Computed values

Calculations on a nearest-neighbor Va_Ti–Va_O pair in antiferrodistortive strontium titanium oxide (charge -1, spin 1/2, on the O site with 4 Sr and 2 Ti at a mean 2.49 Å, about C1 symmetry, nucleus: Sr with 11 O at 2.49 to 2.92 Å, 2.49 Å from the atom with the most spin) with PBEsol on HSE06 geometries (remark: this charge is never the stable one; some of the distortion may be the host's own) yield a quadrupole coupling eQVzz/h of ⁸⁷Sr of -28.0 MHz and a net spin on the atom (in its Voronoi cell) of -0.003 electrons.